r²SCAN on HSE06 geometries gives a pair made of an Y-for-Al substitution and a native N interstitial in 2H-AlN (spin-1/2 center with charge 0, near-Cs symmetry) a total net spin on aluminum atoms of 0.05 electrons, a total net spin on nitrogen atoms of 0.91 electrons and a total net spin on yttrium atoms of 0.04 electrons.
PBEsol on HSE06 geometries gives a pair made of a Ca-for-Al substitution and a N-for-O substitution in alpha-Al2O3 (R-3c) (+1 charge state, S = 1/2, symmetry close to C1) (remark: this charge is never the stable one) a total net spin on aluminum atoms of 0.04 electrons, a total net spin on calcium atoms of 0.00 electrons, a total net spin on nitrogen atoms of 0.52 electrons and a total net spin on oxygen atoms of 0.44 electrons.